- C<sub>5</sub>H<sub>12</sub>BaCl<sub>2</sub>O<sub>11</sub>P<sub>2</sub> [C2/m, monoclinic]: r²SCAN+rVV10 effective mass of electrons 4.30 m₀
- CdGa<sub>2</sub>Br<sub>6</sub> [C2/c, monoclinic]: r²SCAN+rVV10 effective mass of electrons 1.70 m₀
- Al2P4S13 [P-1]: r²SCAN+rVV10 effective mass of electrons 3.70 m₀
- Cu<sub>2</sub>FeInS<sub>4</sub> [I-42m, tetragonal]: r2SCAN effective mass of electrons 2.80 m₀
- C10H9ClO2 [P-1]: r²SCAN+rVV10 effective mass of electrons 4.40 m₀
- BaAu<sub>2</sub>SiTe<sub>4</sub> [I222, orthorhombic]: r²SCAN+rVV10 effective mass of electrons 0.36 m₀
- Am2O2(CO3) [Cmcm]: r2SCAN effective mass of electrons 5.20 m₀
- K<sub>2</sub>TaSbO<sub>6</sub> [Fm-3m, cubic]: r2SCAN effective mass of electrons 0.37 m₀
- LaYO3 [C2]: r2SCAN effective mass of electrons 0.69 m₀
- C<sub>2</sub>H<sub>5</sub>Cl [P2<sub>1</sub>/c, monoclinic]: r²SCAN+rVV10 effective mass of electrons 3.30 m₀
- MgMn5Cr(PO4)6 [P1]: r²SCAN+U effective mass of electrons 16.00 m₀
- AuInCl<sub>4</sub> [I-4, tetragonal]: r²SCAN+rVV10 effective mass of electrons 0.44 m₀
- AlPSe<sub>3</sub>S [P1, triclinic]: r²SCAN+rVV10 effective mass of electrons 0.66 m₀
- Rb<sub>3</sub>La<sub>2</sub>CeS<sub>6</sub> [C2/m, monoclinic]: r²SCAN+rVV10 effective mass of electrons 1.00 m₀
- Sr<sub>2</sub>Sb<sub>2</sub>O<sub>5</sub> [Pnma, orthorhombic]: r2SCAN effective mass of electrons 0.58 m₀
- Na<sub>4</sub>PbGe<sub>2</sub>Se<sub>6</sub> [C2, monoclinic]: r²SCAN+rVV10 effective mass of electrons 0.42 m₀